Simulation summary

Ir(110)/ML GeS junction / r2SCAN+rVV10 (remark: the sheet didn't stay whole) / change in vacuum level upon adsorption of the 2D material -1.017 eV
In(101)/ML MoSSe (S side down) junction / r2SCAN+rVV10 / change in vacuum level upon adsorption of the 2D material -0.063 eV
WSi<sub>2</sub>(110)/ML antimonene junction / r2SCAN+rVV10 (remark: the sheet didn't stay whole) / change in vacuum level upon adsorption of the 2D material -0.116 eV
IrTe<sub>2</sub>/ML WSSe (S side down) junction / r2SCAN+rVV10 / change in vacuum level upon adsorption of the 2D material -0.835 eV
VTe<sub>2</sub>/ML Bi<sub>2</sub>Te<sub>3</sub> junction / r2SCAN+rVV10 / change in vacuum level upon adsorption of the 2D material -0.027 eV
monolayer ZrS2 on Re(0001) / r2SCAN+rVV10 / change in vacuum level upon adsorption of the 2D material 0.177 eV
Rh(110)/ML phosphorene junction / r2SCAN+rVV10 (remark: the sheet didn't stay whole) / change in vacuum level upon adsorption of the 2D material -0.104 eV
1T-TaSe<sub>2</sub>/ML WS<sub>2</sub> junction / r2SCAN+rVV10 / change in vacuum level upon adsorption of the 2D material -0.080 eV